We ran HSE06 on a (010)-oriented PbCd2SeTe2 surface (space group Cm, No. 8) (11.3 Å slab) and found that its avg. NN distance rNN is 2.759 angstrom, its z_max − z_min of the slab's atomic positions is 9.618 angstrom and its minimum nearest-neighbour distance is 2.592 angstrom.

We ran r²SCAN on TaNb2Mo5C8 (space group Pm, No. 6) and found that its DOS near EF (about ±0.4 eV) is 0.452 states/eV per atom and its enthalpy of mixing ΔH_mix from the Fmm2 end members Ta3NbC4 and NbMo3C4 is -0.586 meV/atom.